Simulation summary

compound, space group, system, functional, valence band maximum below the vacuum level [eV]
Be1 Mg1 Te4 Zn2, P3m1, "(11-20) facet, film 8.5 angstroms in thickness", DFT-PBEsol, 5.4
Tl2HgSnTe4, I-42m, "(100) surface, 12.6 Å film", DFT-HSE06, 5.6
Cd2 Hg1 S1 Se2, Cmc2_1, "(010) facet, film 7.4 angstroms in thickness", DFT-HSE06, 6.2
YAlN2, Pna21, "(010) surface, 14.0 Å film", DFT-r2SCAN, 4.0
Ba1 Cr1 F8 Sr2, P-1, "(110) facet, film 10.6 angstroms in thickness", HISS, 7.0
Ag2HfCl6, -, "neutral Ag vacancy in a sheet, 36-atom cell", DFT-HSE06, 7.9
CuNbO3, P-1, "(010) surface, 9.0 Å film", HISS, 6.6
Cu2 Ge1 Hg1 S1 Se3, Cm, "(010) facet, film 8.0 angstroms in thickness", HSE12s, 6.4
Al1 O4 V1, Cmcm, "(110) facet, film 4.5 angstroms in thickness", WC, 8.3
MgCd4S3Te2, I-4m2, "(100) surface, 6.5 Å film", DFT-PBEsol, 5.3
Pb1 S1 Se2 Sn2, I4/mmm, "(110) facet, film 5.9 angstroms in thickness", DFT-HSE06, 4.3
GaAl2As3, Cmc21, "(100) surface, 12.0 Å film", DFT-HSE06, 5.7